At the r2SCAN with HSE06 band edges level, S on O's site in moganite (SiO2) in C2/c (site 8f at 0.11 0.16 0.93, in the growth that favours it most) (remark: further charges may be stable) shows a formation energy (EF = Eg/2) of 0.90 eV.
According to r2SCAN with HSE06 band edges, Ho on the Na site in Rb2NaHoF6 in I4/m, no. 87 (at the defect's most favorable μ limit) (remark: further charges may be stable) has a formation energy (EF = Eg/2) of -4.41 eV.
According to r2SCAN+rVV10 with HSE06 band edges, a Se vacancy (V_Se) in monoclinic YBiSe3 in No. 11 (2e (0.75, 0.25, -0.02), under optimal growth conditions for forming this defect) (remark: further charges may be stable) has a formation energy (EF = Eg/2) of 0.93 eV.
At the r2SCAN+rVV10 with HSE06 band edges level, an Al antisite on the In site (Al_In) in tetragonal ordered In0.5Al0.5Sb in No. 122 (defect formation energy minimized over growth conditions) shows a formation energy (EF = Eg/2) of 0.06 eV.
According to r2SCAN with HSE06 band edges, a Cl substitutional on O (Cl_O) in rhombohedral BaMg3(CO3)4 in No. 155 (9e (0.87, 0, 0.5), under optimal growth conditions for forming this defect) has a formation energy (EF = Eg/2) of 3.23 eV.
At the r2SCAN with HSE06 band edges level, H in an interstitial position (H_i) in alpha-Al2O3 in No. 167 (defect formation energy minimized over growth conditions) shows a formation energy (EF = Eg/2) of 2.51 eV.
According to r2SCAN with HSE06 band edges, an O vacancy (V_O) in rhombohedral Sr6YRh(BO3)6 in No. 148 (Wyckoff site 18f, x = 0.01, y = 0.26, z = 0.19, optimal growth conditions for forming this defect) (remark: further charges may be stable) has a formation energy (EF = Eg/2) of 2.82 eV.
According to r2SCAN+rVV10 with HSE06 band edges, a Bi vacancy (V_Bi) in cubic La3Au3Bi4 in No. 220 (defect formation energy minimized over growth conditions) has a formation energy (EF = Eg/2) of 1.88 eV.